* AlN, +2% [0001] uniaxial strain: DFT-PBEsol mean transverse strain -0.383 %